Calculated properties

orthorhombic Cu₃Ge by PET-OMat-S (machine-learned potential) => mean atomic volume 12.7 A^3/atom
MgGa2Se3Te (space group C2) by vdW-DF-cx (remark: doubtful: it includes the strain energy of another functional's geometry) => formation energy from the elements -0.66 eV/atom